First-principles data

When As2GeTe4 in R-3m, No. 166 ((0001)-plane biaxial strain: -1.2%) is calculated with rVV10, the calculated E_gap is 0.26 eV.